{"formula": "MgHfBi", "sg": "P4/nmm, #129", "xc": "vdW-DF3-opt1", "density of states within about 0.2 eV of the Fermi level [states/eV per atom]": 0.324}
{"formula": "LaZn3N3", "sg": "P63/mmc, #194", "case": "Al substitutional on Zn (4-fold site), sublattice concentration 1/18", "xc": "WC", "remark": "doubtful", "net spin moment of the cell [μB]": 0.238, "largest spin moment on one atom [μB]": 0.039}